Calculated properties

Crystal	Space group	System	Functional	Remark	Calculated band gap [eV]	measured
Al4CoNbNi2	P4/mmm	-	WC	-	0.0	-
Zr2Ti2Zn	Cmmm	-	SOGGA	-	0.0	-
MgV2O5	Cmcm	at 6 GPa	HSE06	-	3.5	-
As2B7P3Sb2	R3m	-	r2SCAN	-	0.3	-
Ta15Ru	Pm-3m	-	AM05	-	0.0	-
CrPd	P4/mmm	-	LDA	-	0.0	-
Ag8In3Sn	R3m	-	r2SCAN	-	0.0	-
indium monosulfide	Pnnm	[010]–[001] shear strain: +3%	DD-r2SCANH	-	2.3	unstrained InS (orthorhombic, Pnnm): band gap = 1.9 eV
Mn8P2Sb5As	Cm	-	HSE06	-	0.0	-
HfMgO6Sc2	R3	-	PBEsol	-	4.6	-
Al3Ga3N2P4	P3m1	-3.6% (11-20) biaxial strain, out-of-plane dimension fixed	r2SCAN+D4	-	0.4	-
CdHgSSe	I-4m2	-	revTPSS	doubtful: the gap is so narrow that the bands may be crossed or inverted	0.0	-
C24H12B2N4S4	P-1	at 0.5 GPa	HSE06+D3(BJ)	-	1.3	-
C3H12AlN	R3m	+3.6% (11-20) biaxial strain, out-of-plane dimension fixed	HSE06+D3	-	6.6	-
PtS2Se2Ta	Pm	-	HSE06+D3(BJ)	-	0.0	-
CoIr2MoSi3Ti2	Amm2	-	PBEsol	-	0.0	-